Rb2SiAs2 (#72)
functional: DFT (r2SCAN)
shear modulus μ: 10 GPa
modulus of elasticity in tension: 27 GPa

BaCuZn2 (#63)
functional: DFT (r2SCAN)
shear modulus μ: 19 GPa
modulus of elasticity in tension: 49 GPa

Ge8Te7Se (#160)
functional: r2SCAN+rVV10
shear modulus μ: 28 GPa
modulus of elasticity in tension: 66 GPa

La4Ga2O (#139)
functional: r2SCAN+rVV10
shear modulus μ: 25 GPa
modulus of elasticity in tension: 65 GPa

Na5TbMo4O16 (#88)
functional: DFT (r2SCAN)
shear modulus μ: 24 GPa
modulus of elasticity in tension: 63 GPa

CaAcAl (#194)
functional: DFT (r2SCAN)
shear modulus μ: 23 GPa
modulus of elasticity in tension: 57 GPa

GdCuGa2 (#63)
functional: DFT (r2SCAN)
shear modulus μ: 53 GPa
modulus of elasticity in tension: 133 GPa

WAs2 (#12)
functional: DFT (r2SCAN)
shear modulus μ: 95 GPa
modulus of elasticity in tension: 238 GPa

Mn2Ni5Ge (#123)
functional: DFT (r2SCAN)
shear modulus μ: 81 GPa
modulus of elasticity in tension: 210 GPa

MgZnTi2O6 (#146)
functional: DFT (r2SCAN)
shear modulus μ: 81 GPa
modulus of elasticity in tension: 211 GPa

Hf15ZrC8N8 (#1)
functional: DFT (r2SCAN)
shear modulus μ: 199 GPa
modulus of elasticity in tension: 476 GPa

Cu2GaAlO4 (#10)
functional: DFT (r2SCAN)
shear modulus μ: 77 GPa
modulus of elasticity in tension: 201 GPa